DFT results

monoclinic Ga₂CuCa₂ (space group C2/m) by DFT-r2SCAN => width of the hyperbolic region 0.00 eV, ⟨ε2^inter⟩ (800–2500 nm) 34
orthorhombic Zn₉Au₂Sc₃ (space group Immm) by DFT-r2SCAN => width of the hyperbolic region 0.00 eV, ⟨ε2^inter⟩ (800–2500 nm) 45